First-principles data

Calculations on an In atom (bonded to 5 O; 3.47 Å from the defect) at interstitial H (charge -1; as H on metal; nearest metals In at 1.8 Å, Ga at 1.9 Å, Ga at 2.7 Å, Ga at 3.2 Å and In at 3.2 Å) in amorphous In-Ga-Zn-O (In:Ga:Zn = 2:1:1) with r2SCAN (remark: such values missed their lab check, which had only other elements; a learned potential made the glass; the structure isn't a minimum in HSE06; usually not the lowest form at this charge; includes a lasting rearrangement of the glass) yield a ¹¹⁵In NQCC (C_Q) of -181 MHz and a quadrupole asymmetry parameter η of 0.10.
With LAK on r2SCAN geometries, we obtain for an In atom (bonded to 5 O at 2.10 to 2.18 Å) in amorphous In-Ga-Zn-O (In:Ga:Zn = 2:1:3) (defect-free, quenched sample 3) (remark: such values missed their lab check, which had only other elements; a learned potential made the glass) a ¹¹⁵In NQCC (C_Q) of 204 MHz.
With LAK on r2SCAN geometries, we obtain for an In atom (with a share of the trapped electrons; neighbours O at 2.14, 2.23 and 2.24 Å; nearest metal In at 2.93 Å; 2.0 Å from the defect) at an O vacancy with one H 3.7 Å away (charge -1; as H on metal; the missing O was bonded to 1 In and 2 Ga; the metals nearest to the vacant site are In at 1.5 Å, In at 2.0 Å, In at 2.4 Å, In at 3.3 Å and Ga at 3.3 Å) in amorphous In-Ga oxide (In:Ga = 1:1) (remark: such values missed their lab check, which had only other elements; a learned potential made the glass; it may ionize in a larger cell; metals trap two of the electrons, and in HSE06 such forms are almost never as stable as charge +1) a ¹¹⁵In NQCC (C_Q) of -275 MHz and a quadrupole asymmetry parameter η of 0.23.
With LAK on r2SCAN geometries, we obtain for an In atom (bonded to 5 O; 3.53 Å from the defect) at an O vacancy holding two H (charge 0; as two H on metals; the missing O was bonded to 4 Zn; nearest metals Zn at 1.8 Å, Zn at 2.1 Å, Zn at 2.4 Å, Zn at 2.8 Å and Ga at 3.4 Å) in amorphous In-Ga-Zn-O (In:Ga:Zn = 1:3:6) (remark: such values missed their lab check, which had only other elements; a learned potential made the glass; the sign means little, as η is near 1) a ¹¹⁵In NQCC (C_Q) of -180 MHz.
With r2SCAN, we obtain for an In atom (bonded to 6 O; 3.26 Å from the defect) at interstitial H (charge -1; as a hydroxyl; nearest metals Zn at 2.5 Å, In at 2.7 Å, In at 2.9 Å, In at 2.9 Å and In at 3.1 Å) in In-Zn-O in the amorphous phase (In:Zn at. ratio 5:1) (remark: such values missed their lab check, which had only other elements; a learned potential made the glass; it may ionize in a larger cell; metals trap two of the electrons, and in HSE06 such forms are almost never as stable as charge +1; includes a lasting rearrangement of the glass) a ¹¹⁵In NQCC (C_Q) of -214 MHz and a quadrupole asymmetry parameter η of 0.83.
With r2SCAN, we obtain for an In atom (bonded to 5 O; 3.38 Å from the defect) at an O vacancy with one H 2.7 Å away (charge -1; as H on metal; the missing O was bonded to 4 Zn; the metals nearest to the vacant site are Zn at 1.6 Å, Zn at 1.7 Å, Zn at 1.7 Å, Zn at 2.8 Å and Zn at 3.1 Å) in In-Zn-O in the amorphous phase (In:Zn at. ratio 1:5) (remark: such values missed their lab check, which had only other elements; a learned potential made the glass; metals trap two of the electrons, and in HSE06 such forms are almost never as stable as charge +1) a ¹¹⁵In NQCC (C_Q) of 368 MHz and a quadrupole asymmetry parameter η of 0.83.
With HSE06 on r2SCAN geometries, we obtain for an In atom (neighbours O at 2.07, 2.08, 2.08, 2.10 and 2.63 Å; nearest metal Ga at 2.97 Å; 2.81 Å from the defect) at interstitial H (charge +1; as a hydroxyl; nearest metals Ga at 2.3 Å, Ga at 2.4 Å, In at 2.8 Å, Ga at 2.9 Å and In at 3.0 Å) in amorphous In-Ga-Zn oxide (In:Ga:Zn = 1:2:1) (remark: such values missed their lab check, which had only other elements; a learned potential made the glass; includes a lasting rearrangement of the glass) a ¹¹⁵In NQCC (C_Q) of -252 MHz and a quadrupole asymmetry parameter η of 0.32.
Calculations on an In atom (bonded to 5 O at 2.10 to 2.21 Å) (the higher in coupling of 2 such) in amorphous In-Ga-Zn-O (In:Ga:Zn = 10:1:1) (defect-free, quenched sample 7) with r2SCAN with semicore states (remark: such values missed their lab check, which had only other elements; a learned potential made the glass) yield a ¹¹⁵In NQCC (C_Q) of 303 MHz.
With HSE06 on r2SCAN geometries, we obtain for an In atom (bonded to 5 O; 3.77 Å from the defect) at an O vacancy holding one H (charge -1; as H on metal; the missing O was bonded to 4 Zn; nearest metals Zn at 1.8 Å, Zn at 1.8 Å, Zn at 2.0 Å, Zn at 2.1 Å and Zn at 2.9 Å) in In-Zn-O in the amorphous phase (In:Zn at. ratio 1:2) (remark: such values missed their lab check, which had only other elements; a learned potential made the glass; it may ionize in a larger cell; metals trap two of the electrons, and in HSE06 such forms are almost never as stable as charge +1) a ¹¹⁵In NQCC (C_Q) of 202 MHz.
Calculations on an In atom (bonded to 5 O; 3.38 Å from the defect) at an O vacancy (charge +2; the missing O was bonded to 4 In; nearest metals In at 2.3 Å, In at 2.5 Å, In at 2.6 Å, Zn at 3.2 Å and In at 3.4 Å) in amorphous In-Ga-Zn-O (In:Ga:Zn = 4:2:3) with HSE06 on r2SCAN geometries (remark: such values missed their lab check, which had only other elements; a learned potential made the glass; the sign means little, as η is near 1) yield a ¹¹⁵In NQCC (C_Q) of -378 MHz.
Calculations on an In atom (bonded to 5 O; to 6 O without the defect; 2.60 Å from the defect) at an O vacancy (charge 0; the missing O was bonded to 3 In and 1 Ga; nearest metals Ga at 1.6 Å, In at 1.8 Å, In at 2.6 Å, In at 2.7 Å and Ga at 3.2 Å) in amorphous In-Ga-Zn oxide (In:Ga:Zn = 1:4:1) with HSE06 on r2SCAN geometries (remark: such values missed their lab check, which had only other elements; a learned potential made the glass) yield a ¹¹⁵In NQCC (C_Q) of 216 MHz.
Calculations on an In atom (bonded to 6 O; 3.81 Å from the defect) at interstitial H (charge -1; as H on metal; nearest metals Zn at 1.6 Å, In at 2.0 Å, Zn at 2.4 Å, Zn at 2.7 Å and Zn at 3.1 Å) in In-Zn-O in the amorphous phase (In:Zn at. ratio 1:1) with LAK on r2SCAN geometries (remark: such values missed their lab check, which had only other elements; a learned potential made the glass; usually not the lowest form at this charge; includes a lasting rearrangement of the glass) yield a ¹¹⁵In NQCC (C_Q) of -78 MHz.
Calculations on an In atom (bonded to 5 O; 2.92 Å from the defect) at interstitial H (charge +1; as a hydroxyl; nearest metals Ga at 2.5 Å, In at 2.6 Å, In at 2.9 Å, In at 3.0 Å and In at 3.1 Å) in In-Ga-O in the amorphous phase (In:Ga at. ratio 3:1) with HSE06 on r2SCAN geometries (remark: such values missed their lab check, which had only other elements; a learned potential made the glass) yield a ¹¹⁵In NQCC (C_Q) of 142 MHz.
With r2SCAN with semicore states, we obtain for an In atom (bonded to 6 O at 2.10 to 2.31 Å) in amorphous In-Ga-Zn-O (In:Ga:Zn = 5:1:3) (defect-free, quenched sample 5) (remark: such values missed their lab check, which had only other elements; a learned potential made the glass) a ¹¹⁵In NQCC (C_Q) of -147 MHz.
With r2SCAN, we obtain for an In atom (bonded to 4 O and 1 H; to 5 O without the defect; 2.04 Å from the defect) at an O vacancy holding two H (charge 0; as two H on metals; the missing O was bonded to 4 In; nearest metals In at 2.1 Å, In at 2.2 Å, In at 2.3 Å, In at 2.4 Å and Ga at 3.2 Å) in amorphous In-Ga-Zn-O (In:Ga:Zn = 4:1:1) (remark: such values missed their lab check, which had only other elements; a learned potential made the glass; the sign means little, as η is near 1) a ¹¹⁵In NQCC (C_Q) of 135 MHz and a quadrupole asymmetry parameter η of 0.97.
With HSE06 on r2SCAN geometries, we obtain for an In atom (bonded to 5 O and 1 H; to 6 O without the defect; 1.97 Å from the defect) at an O vacancy holding two H (charge +2; as one H on metal and a hydroxyl; the missing O was bonded to 4 In; nearest metals In at 2.1 Å, In at 2.2 Å, In at 2.5 Å, In at 2.6 Å and Ga at 3.6 Å) in In-Ga-O in the amorphous phase (In:Ga at. ratio 2:1) (remark: such values missed their lab check, which had only other elements; a learned potential made the glass) a ¹¹⁵In NQCC (C_Q) of 88 MHz.
Calculations on an In atom (neighbours O at 2.11, 2.16, 2.18, 2.18 and 2.37 Å; H at 1.83 Å; nearest metal Zn at 3.09 Å; 1.83 Å from the defect) at interstitial H (charge -1; as H on metal; nearest metals In at 1.8 Å, Ga at 2.2 Å, Zn at 2.6 Å, Zn at 2.7 Å and Ga at 2.9 Å) in amorphous In-Ga-Zn-O (In:Ga:Zn = 5:1:6) with r2SCAN (remark: such values missed their lab check, which had only other elements; a learned potential made the glass; usually not the lowest form at this charge; the sign means little, as η is near 1) yield a ¹¹⁵In NQCC (C_Q) of -218 MHz and a quadrupole asymmetry parameter η of 0.91.
Calculations on an In atom (bonded to 5 O at 2.06 to 2.19 Å) in amorphous In-Ga-Zn-O (In:Ga:Zn = 2:3:1) (defect-free, quenched sample 3) with LAK on r2SCAN geometries (remark: such values missed their lab check, which had only other elements; a learned potential made the glass) yield a ¹¹⁵In NQCC (C_Q) of -195 MHz.
With r2SCAN, we obtain for an In atom (bonded to 5 O; to 4 O without the defect; 3.96 Å from the defect) at an O vacancy with one H 4.6 Å away (charge +1; as H on metal; the missing O was bonded to 1 In and 3 Zn; the metals nearest to the vacant site are Zn at 1.9 Å, Zn at 2.3 Å, In at 2.6 Å, Zn at 2.9 Å and Ga at 3.2 Å) in amorphous InGaZnO₄ quenched at 270 K/ps (remark: such values missed their lab check, which had only other elements; a learned potential made the glass; includes a lasting rearrangement of the glass) a ¹¹⁵In NQCC (C_Q) of -316 MHz and a quadrupole asymmetry parameter η of 0.72.
Calculations on an In atom (bonded to 6 O; 3.74 Å from the defect) at an O vacancy holding one H (charge -1; as H on metal; the missing O was bonded to 4 In; nearest metals In at 2.2 Å, In at 2.3 Å, In at 2.5 Å, In at 2.6 Å and Ga at 3.5 Å) in amorphous In-Ga-Zn-O (In:Ga:Zn = 3:1:1) with HSE06 on r2SCAN geometries (remark: such values missed their lab check, which had only other elements; a learned potential made the glass; it may ionize in a larger cell; metals trap two of the electrons, and in HSE06 such forms are almost never as stable as charge +1) yield a ¹¹⁵In NQCC (C_Q) of 174 MHz.
With LAK on r2SCAN geometries, we obtain for an In atom (neighbours O at 2.14, 2.15, 2.16, 2.20, 2.45 and 2.51 Å; nearest metal In at 3.17 Å; 2.19 Å from the defect) at an O vacancy (charge +2; the missing O was bonded to 2 In, 1 Ga and 1 Zn; nearest metals Ga at 2.0 Å, In at 2.1 Å, Zn at 2.2 Å, In at 2.2 Å and In at 3.4 Å) in amorphous In-Ga-Zn oxide (In:Ga:Zn = 3:2:1) (remark: such values missed their lab check, which had only other elements; a learned potential made the glass) a ¹¹⁵In NQCC (C_Q) of -182 MHz and a quadrupole asymmetry parameter η of 0.82.
Calculations on an In atom (bonded to 6 O; 3.42 Å from the defect) at interstitial H (charge -1; as H on metal; nearest metals Zn at 1.6 Å, Zn at 2.4 Å, In at 2.7 Å, In at 3.3 Å and In at 3.4 Å) in In-Zn-O in the amorphous phase (In:Zn at. ratio 2:1) with r2SCAN (remark: such values missed their lab check, which had only other elements; a learned potential made the glass; usually not the lowest form at this charge) yield a ¹¹⁵In NQCC (C_Q) of -192 MHz and a quadrupole asymmetry parameter η of 0.85.
With HSE06 on r2SCAN geometries, we obtain for an In atom (bonded to 6 O; to 5 O without the defect; 3.59 Å from the defect) at an O vacancy holding one H (charge -1; as H on metal; the missing O was bonded to 3 In and 1 Zn; nearest metals In at 1.6 Å, In at 2.0 Å, Zn at 2.3 Å, In at 2.7 Å and In at 3.6 Å) in In-Zn-O in the amorphous phase (In:Zn at. ratio 1:3) (remark: such values missed their lab check, which had only other elements; a learned potential made the glass; it may ionize in a larger cell; metals trap two of the electrons, and in HSE06 such forms are almost never as stable as charge +1; the sign means little, as η is near 1) a ¹¹⁵In NQCC (C_Q) of -232 MHz.
With LAK on r2SCAN geometries, we obtain for an In atom (bonded to 6 O at 2.14 to 2.29 Å) in In₂O₃ in the amorphous state (defect-free, quenched sample 6) (remark: such values missed their lab check, which had only other elements; a learned potential made the glass) a ¹¹⁵In NQCC (C_Q) of 123 MHz.